Calculated properties

formula  space group  system  method  remark  result  expt.
Fe8Al2Si  C2/m  (001) surface, 15.8 Å film  DFT (r2SCAN)  -  density of states within about 0.2 eV of the Fermi energy 0.685 states/eV per atom; degree of spin polarisation around EF -38.73 %; maximum spin magnetic moment on a single atom 2.858 Bohr magnetons  -
(112̄0)-oriented AuInSn₂ surface  R3m, #160  6.5 Å thick  DFT-LDA  doubtful  density of states within about 0.2 eV of the Fermi energy 0.245 states/eV per atom  -
CuTa  -  (101)-oriented slab, ~10 Å slab cut parallel to {221} of the cubic parent structure, with Ag occupying the outermost Cu sites  DFT (PBEsol)  -  density of states within about 0.2 eV of the Fermi energy 0.758 states/eV per atom  -
zirconium ditelluride  R3̄m, #166  freestanding sheet, 4L  r2SCAN+D3(BJ)-ATM+SOC  -  density of states within about 0.2 eV of the Fermi energy 0.239 states/eV per atom  -
(112̄0)-oriented Ni₄Sn₂YZn surface  R3̄m, #166  6.3 Å thick  DFT (PBEsol)  doubtful  density of states within about 0.2 eV of the Fermi energy 0.623 states/eV per atom  -
TiTaMoIr  F-43m  (110) surface, 4.4 Å film  DFT (r2SCAN)  -  density of states within about 0.2 eV of the Fermi energy 0.810 states/eV per atom  -
(001)-oriented Al₂NiSc surface  Cmcm, #63  6.6 Å thick  GAM  -  density of states within about 0.2 eV of the Fermi energy 0.834 states/eV per atom  -
HfZr2Ga2  P4/mbm  (100) surface, 3.6 Å film  DFT (r2SCAN)  -  density of states within about 0.2 eV of the Fermi energy 1.661 states/eV per atom  -
ordered Ta₀.₅Nb₀.₅W₀.₅Mo₀.₅  P4mm, #99  -  DFT (PBEsol)  -  density of states within about 0.2 eV of the Fermi energy 0.613 states/eV per atom; mean carrier speed at the Fermi energy 7.173 10⁵ m/s; isotropic shear modulus μ (Hill approximation) 86.89 GPa; Young's modulus (Voigt–Reuss–Hill average) 233.4 GPa; elastic stiffness constant C11 409.4 GPa; elastic stiffness constant C12 170.0 GPa  Ta0.5Nb0.5W0.5Mo0.5 (Im-3m): Young's modulus = 220 GPa (296 K, from compression stress-strain curve, compression test)
ScAg8  I4/mmm  (110) surface, 6.1 Å film  DFT (r2SCAN)  -  density of states within about 0.2 eV of the Fermi energy 0.425 states/eV per atom  -
ZrTiCu  I4mm  (100) surface, 9.2 Å film  DFT (r2SCAN)  -  density of states within about 0.2 eV of the Fermi energy 1.085 states/eV per atom  -
Rb2LaOsO6  Fm-3m  (110) surface, 12.1 Å film  DFT (r2SCAN)  -  density of states within about 0.2 eV of the Fermi energy 0.526 states/eV per atom  -
MgMnP  P4/nmm  (100) surface, 3.7 Å film  DFT-LDA  -  density of states within about 0.2 eV of the Fermi energy 0.753 states/eV per atom; degree of spin polarisation around EF -32.44 %; maximum spin magnetic moment on a single atom 3.485 Bohr magnetons  -
(001)-oriented P₃W₂ surface  C2/m, #12  7.6 Å thick  vdW-DF  -  density of states within about 0.2 eV of the Fermi energy 0.615 states/eV per atom  -
(001)-oriented Nb₂Sn surface  I4/mmm, #139  13.6 Å thick  MVS  -  density of states within about 0.2 eV of the Fermi energy 0.845 states/eV per atom  -
MgScGa  P-62m  (10-10) surface, 18.1 Å film  DFT (PBEsol)  -  density of states within about 0.2 eV of the Fermi energy 0.564 states/eV per atom  -
V5Cr  Cmmm  -  DFT (r2SCAN)  -  density of states within about 0.2 eV of the Fermi energy 1.327 states/eV per atom  -
(112̄0)-oriented LiNbO3-type LiO₃Re surface  -  10.1 Å thick  DFT (r2SCAN)  -  density of states within about 0.2 eV of the Fermi energy 0.407 states/eV per atom  -
(101)-oriented Co₂CuPt₃ surface  P4/mmm, #123  10.4 Å thick  hybrid DFT (HSE06)  -  density of states within about 0.2 eV of the Fermi energy 0.321 states/eV per atom; degree of spin polarisation around EF -16.84 %; maximum spin magnetic moment on a single atom 2.398 Bohr magnetons  -
(100)-oriented BaCuMg surface  P4/nmm, #129  8.7 Å thick  DFT (r2SCAN)  -  density of states within about 0.2 eV of the Fermi energy 0.717 states/eV per atom  -
(001)-oriented C₂Fe₅ surface  C2/c, #15  12.2 Å thick  hybrid DFT (HSE06)  -  density of states within about 0.2 eV of the Fermi energy 0.243 states/eV per atom; degree of spin polarisation around EF -29.71 %; maximum spin magnetic moment on a single atom 3.016 Bohr magnetons  -
(100)-oriented B₂NiRh₃ surface  C2/m, #12  5.5 Å thick  DFT (r2SCAN)  -  density of states within about 0.2 eV of the Fermi energy 1.151 states/eV per atom  -
(110)-oriented C₅Hf₂NbTa₂ surface  I4/mmm, #139  9.0 Å thick  r2SCAN+D3(BJ)-ATM  -  density of states within about 0.2 eV of the Fermi energy 0.195 states/eV per atom  -
(110)-oriented plutonium monotelluride surface  Fm3̄m, #225  4.3 Å thick  DFT-LDA  -  density of states within about 0.2 eV of the Fermi energy 5.049 states/eV per atom; degree of spin polarisation around EF 99.93 %; maximum spin magnetic moment on a single atom 5.340 Bohr magnetons  -
(110)-oriented OSiTi₃ surface  Cmcm, #63  9.0 Å thick  hybrid DFT (HSE06)  -  density of states within about 0.2 eV of the Fermi energy 0.443 states/eV per atom  -
Pt2Cu  Pnma  (001) surface, 8.1 Å film  r2SCAN+SOC  -  density of states within about 0.2 eV of the Fermi energy 0.938 states/eV per atom  -
(010)-oriented PtSeTe surface  P2₁/m, #11  7.8 Å thick  DFT (r2SCAN)  -  density of states within about 0.2 eV of the Fermi energy 0.566 states/eV per atom  -
(001)-oriented AgAu₂Cu₂Pd₂ surface  C2/m, #12  11.8 Å thick  DFT (PBEsol)  -  density of states within about 0.2 eV of the Fermi energy 0.322 states/eV per atom  -
(101̄1)-oriented Se₂Y₃ surface  R3̄c, #167  8.5 Å thick  hybrid DFT (HSE06)  -  density of states within about 0.2 eV of the Fermi energy 0.619 states/eV per atom  -
WAlN2  P3m1  (11-20) surface, 7.5 Å film  MS-PBEl  -  density of states within about 0.2 eV of the Fermi energy 0.191 states/eV per atom  -
(100)-oriented Al₄Mo surface  I4/m, #87  13.1 Å thick  DFT-LDA  -  density of states within about 0.2 eV of the Fermi energy 0.563 states/eV per atom  -
(112̄0)-oriented CoMo₂NiSi₂ surface  R3m, #160  7.7 Å thick  DFT (PBEsol)  -  density of states within about 0.2 eV of the Fermi energy 0.940 states/eV per atom  -